First-principles data

fcc Ir, +1.5% isotropic strain within the (110) plane / PET-OMAD-S (machine-learned potential) / energy relative to the unstrained cell: 15.61 meV/atom / mean in-plane stress, positive in tension: 11.19 GPa
Fe3GaN [Cmcm], +1.5% biaxial strain in the (001) plane / BLYP / net magnetic moment: 1.11 μB per atom